DFT results

DFT-PBEsol predicts that V3CuN (Pm-3m) (on the lattice of Co3CuN) has a lowest optical phonon at the zone centre (negative if imaginary) of 206.0 cm⁻¹.
HSE06+D3(BJ) predicts that NaZnCl3 (Cmc21) has a bulk modulus of 19 GPa.
r2SCAN+D3(BJ) predicts that monoclinic InAl7N5AsP2 (Pm, no. 6) has an energy of mixing from InAl7N5P3 and InAl7N5As3 in the Pm structure of -4.243 meV/atom.
DFT (r2SCAN) predicts that MgCd2CuO4 (R3m) has a volume of 13.8 Å³/atom.
DFT (r2SCAN) predicts that trigonal CTi2 (P-3m1, no. 164) has a volume of 13.3 Å³/atom.
SevenNet-l3i5 (machine-learned potential) gives hexagonal titanium selenide (Ti2Se) (P63/mmc, no. 194) (-1.2% biaxial strain in the (0001) plane) an energy relative to the unstrained cell of 2.635 meV/atom and a mean in-plane stress, positive in tension of -1.996 GPa.
PBEsol+D3(BJ) gives chalcopyrite-type ZnGeP2 (+3.38% shear strain between [100] and [001]) an energy relative to the unstrained cell of 5.124 meV/atom and a shear stress of 2.156 GPa.
PET-MAD-S 1.6+D3(BJ) (machine-learned potential) predicts that orthorhombic barium magnesium phosphide (Ba2MgP2) (Cmc21, no. 36) has a formation energy of -1.23 eV/atom.